The (010) surface of ordered Ge$_{0.5}$Si$_{0.5}$O$_2$ (space group P2$_1$/c) (film 10.9 angstroms in thickness) was studied in PBE, where its surface energy γ equals 0.82 J/m².
The (001) surface of Ti2Pd3 (space group Cmcm) (9.3 Å film) was studied in PBE, where its surface energy γ equals 1.50 J/m².